First-principles data

Q: What does DFT (r2SCAN) give for GaMn<sub>3</sub>V<sub>2</sub> (010) [Cmmm, no. 65]?
A: The r2SCAN-calculated hydrogen adsorption energy ΔE_H is -0.107 eV, the ΔE<sub>ads</sub>(CO) at the r²SCAN level is -0.79 eV and the r2SCAN adsorption energy of H relative to that of CO is 0.68 eV.

Task: estimate the DFT (r2SCAN) result for the (001) surface of Ta6S [C2/c].
Answer: r2SCAN-calculated hydrogen adsorption energy ΔE_H -1.268 eV

Task: estimate the DFT (r2SCAN) result for CFe<sub>2</sub>ScSi (112) [Cmcm, no. 63] (slab: large).
Answer: r2SCAN-calculated hydrogen adsorption energy ΔE_H -0.84 eV

Task: estimate the DFT (r2SCAN) result for the (010) surface of Ba2Ru7O18 [P-1].
Answer: r2SCAN-calculated hydrogen adsorption energy ΔE_H -1.193 eV